First-principles data

Within PBEsol, a neutral Co monovacancy (site 1 of 4) in TaNb2MoCo8 (space group Cm) (vs. pure elements, 36 atoms/cell) is found to have a defect formation energy of 1.96 eV.

Neutral antisite Co on the Se sublattice in cobalt phosphoselenide (CoPSe) (space group P213) (vs. pure elements, 48 atoms/cell) was studied in PET-OMat-S (machine-learned potential), where its defect formation energy equals 2.66 eV.

Neutral antisite In on the Y sublattice (site 2 of 2) in Y2Sc4InN7 (space group Imm2) (vs. pure elements, 28 atoms/cell) was studied in r²SCAN+SOC (remark: doubtful: it includes the strain energy of another functional's geometry), where its defect formation energy equals 3.90 eV.

Within SOGGA, a neutral Ni monovacancy in Ba2RhNi (space group R3m) (vs. pure elements, 28 atoms/cell) (remark: doubtful: it includes the strain energy of another functional's geometry) is found to have a defect formation energy of 0.99 eV.